{"compound": "ScInN2", "space_group": "R-3m", "system": "(11-20) surface, 9.9 Å film", "method": "PBEsol", "remark": "doubtful: it includes the strain energy of another functional's geometry", "surface energy [J/m2]": 2.13}
{"compound": "Mo1 Ta1", "space_group": "Cmmm, orthorhombic", "system": "(100)-oriented surface, slab thickness = 11.2 Å", "method": "PET-OMAD-S (machine-learned potential)", "surface energy [J/m2]": 3.36}
{"compound": "NiSi2", "space_group": "Fm-3m", "system": "(110) surface, 15.2 Å film", "method": "PET-OMat-S (machine-learned potential)", "surface energy [J/m2]": 1.09}
{"compound": "Ag2 Al1 Cu2", "space_group": "R3m, rhombohedral", "system": "(11-20)-oriented surface, slab thickness = 7.0 Å", "method": "r²SCAN", "remark": "doubtful: it includes the strain energy of another functional's geometry", "surface energy [J/m2]": 1.08}
{"compound": "YNbO4", "space_group": "P21", "system": "(100) surface, 5.2 Å film", "method": "PBE", "surface energy [J/m2]": 0.79}
{"compound": "orthorhombic Ag3Sn", "system": "(100)-oriented surface, slab thickness = 9.8 Å", "method": "PET-OMat-S (machine-learned potential)", "surface energy [J/m2]": 0.53}
{"compound": "clinopyroxene MgGeO3", "space_group": "C2/c, monoclinic", "system": "(001)-oriented surface, slab thickness = 5.1 Å", "method": "vdW-DF", "remark": "doubtful: it includes the strain energy of another functional's geometry", "surface energy [J/m2]": 1.27}
{"compound": "ferroelectric LiTaO3", "space_group": "R3c", "system": "(11-20) surface, 5.2 Å film", "method": "PBE", "surface energy [J/m2]": 0.92}
{"compound": "Co1 Ge2 Rh1 V2", "space_group": "Pmn2_1, orthorhombic", "system": "(100)-oriented surface, slab thickness = 5.6 Å", "method": "SevenNet-l3i5 (machine-learned potential)", "surface energy [J/m2]": 1.73}
{"compound": "Ag1 Ti3", "space_group": "P6_3/mmc, hexagonal", "system": "(0001)-oriented surface, slab thickness = 7.2 Å", "method": "PBEsol", "surface energy [J/m2]": 1.91}
{"compound": "Ba1 In4", "space_group": "I4/mmm, tetragonal", "system": "(100)-oriented surface, slab thickness = 7.4 Å", "method": "PBEsol", "surface energy [J/m2]": 0.61}
{"compound": "Cd3 Nb1", "space_group": "Pm-3m, cubic", "system": "(111)-oriented surface, slab thickness = 12.2 Å", "method": "PBEsol", "surface energy [J/m2]": 1.56}
{"compound": "zinc blende FeN", "space_group": "F-43m, cubic", "system": "(110)-oriented surface, slab thickness = 10.5 Å", "method": "revPBE", "remark": "doubtful", "surface energy [J/m2]": 1.38}
{"compound": "Br2 Cs1 Li1", "space_group": "P4/nmm, tetragonal", "system": "(100)-oriented surface, slab thickness = 13.1 Å", "method": "PBE", "surface energy [J/m2]": 0.14}
{"compound": "Heusler VMn2Al", "space_group": "Fm-3m, cubic", "system": "(110)-oriented surface, slab thickness = 8.2 Å", "method": "PBE", "remark": "doubtful", "surface energy [J/m2]": 2.37}
{"compound": "Co1 Pd1 Si2", "space_group": "P2_1, monoclinic", "system": "(001)-oriented surface, slab thickness = 9.2 Å", "method": "PET-MAD-S 1.6 (machine-learned potential)", "surface energy [J/m2]": 1.34}
{"compound": "CuAu-type NiPt", "system": "(110)-oriented surface, slab thickness = 9.6 Å", "method": "EAM (force field)", "surface energy [J/m2]": 2.48}
{"compound": "Ba1 I1 P1", "space_group": "Cc, monoclinic", "system": "(010)-oriented surface, slab thickness = 5.1 Å", "method": "PET-OMAD-S (machine-learned potential)", "remark": "doubtful: the cells may differ in a second way, such as a distortion that only some of them made, so their differences needn't come from the stated change", "surface energy [J/m2]": 0.05}
{"compound": "Ti2PtNiSi2", "space_group": "P21/m", "system": "(010) surface, 5.6 Å film", "method": "PBEsol", "surface energy [J/m2]": 2.67}
{"compound": "Ge2 Sn1 Te3", "space_group": "Cm, monoclinic", "system": "(010)-oriented surface, slab thickness = 8.6 Å", "method": "LDA", "remark": "doubtful: it includes the strain energy of another functional's geometry", "surface energy [J/m2]": 0.41}
{"compound": "Bi2 Ca1 Mg2", "space_group": "P-3m1, trigonal", "system": "(11-20)-oriented surface, slab thickness = 4.7 Å", "method": "PBEsol", "surface energy [J/m2]": 0.54}
{"compound": "Pt2Mo-type VNi2", "system": "(001)-oriented surface, slab thickness = 3.8 Å", "method": "WC", "remark": "doubtful: it includes the strain energy of another functional's geometry", "surface energy [J/m2]": 3.09}
{"compound": "Ba1 F4 Sr1", "space_group": "R-3m, rhombohedral", "system": "(11-20)-oriented surface, slab thickness = 8.6 Å", "method": "LDA", "remark": "doubtful: it includes the strain energy of another functional's geometry", "surface energy [J/m2]": 0.55}
{"compound": "MoSi2C3", "space_group": "Imm2", "system": "(010) surface, 4.8 Å film", "method": "LDA", "remark": "doubtful: it includes the strain energy of another functional's geometry", "surface energy [J/m2]": 1.79}
{"compound": "Al1 La1 O3", "space_group": "I4/mcm, tetragonal", "system": "(100)-oriented surface, slab thickness = 8.1 Å", "method": "PET-OMat-S (machine-learned potential)", "surface energy [J/m2]": 1.14}
{"compound": "Ge2 Ir1 Ni1 Pd2", "space_group": "P4/nmm, tetragonal", "system": "(100)-oriented surface, slab thickness = 5.6 Å", "method": "r²SCAN", "remark": "doubtful: it includes the strain energy of another functional's geometry", "surface energy [J/m2]": 1.53}
{"compound": "CdO", "space_group": "P42/mnm", "system": "(001) surface, 7.2 Å film", "method": "r²SCAN+rVV10", "surface energy [J/m2]": 1.24, "experiment": "CdO (Fm-3m): mean surface energy = 0.5 J/m² (rough surface enthalpy from heat of dissolution of powder, heat of solution calorimetry)"}
{"compound": "N3 Nb1 Ti2", "space_group": "I4/mmm, tetragonal", "system": "(001)-oriented surface, slab thickness = 19.2 Å", "method": "LDA (VWN)", "remark": "doubtful: it includes the strain energy of another functional's geometry", "surface energy [J/m2]": 1.86}
{"compound": "Ge1 Sb2 Se4", "space_group": "R-3m, rhombohedral", "system": "(11-20)-oriented surface, slab thickness = 7.7 Å", "method": "r²SCAN", "remark": "doubtful: it includes the strain energy of another functional's geometry", "surface energy [J/m2]": -0.38}
{"compound": "Ge1 Ni1", "space_group": "R-3m, rhombohedral", "system": "(11-20)-oriented surface, slab thickness = 9.8 Å", "method": "PW91", "remark": "doubtful: it includes the strain energy of another functional's geometry", "surface energy [J/m2]": 0.62}
{"compound": "Co2 Pd1", "space_group": "P-3m1, trigonal", "system": "(11-20)-oriented surface, slab thickness = 5.3 Å", "method": "MEAM (force field)", "surface energy [J/m2]": 2.07}
{"compound": "hcp Pt", "system": "(11-20)-oriented surface, slab thickness = 4.1 Å", "method": "PBE", "surface energy [J/m2]": 1.84, "experiment": "Pt (Fm-3m): mean surface energy = 2.28 J/m² (at the melting point)"}